rhombohedral Y8P3Te4S in R-3m, (10-11)-oriented surface, terminated by half a layer of Y, with PTe2S beneath | r2SCAN+rVV10 | electron work function: 2.45 eV
triclinic tetraboron carbide in P1, (001)-oriented surface, B3C-terminated, with 2 B, 2 B, C, C and 2 B beneath | r²SCAN | electron work function: 5.71 eV
cubic Co3SnB in Pm-3m, (110)-oriented surface, CoSnB-terminated, with 2 Co beneath | r²SCAN | electron work function: 4.78 eV
tetragonal YFe2Si2 in I4/mmm, (001)-oriented surface, terminated by half a layer of Y, with Si beneath | r²SCAN | electron work function: 2.49 eV
tetragonal Nb3Si2 in P4/mbm, (100)-oriented surface, Nb-terminated, with Si beneath | r²SCAN | electron work function: 3.33 eV
monoclinic Pd9Te4 in P21/c, (010)-oriented surface, Pd-terminated, with Pd, Pd and Pd beneath | r²SCAN | electron work function: 4.90 eV
hexagonal HfCo6Ge6 in P6/mmm, (10-10)-oriented surface, terminated by half a layer of Ge, with HfCo2Ge2 beneath | r²SCAN | electron work function: 4.65 eV
hexagonal PbTaS2 in P63/mmc, (10-11)-oriented surface, Pb-terminated, with S beneath | r²SCAN | electron work function: 4.20 eV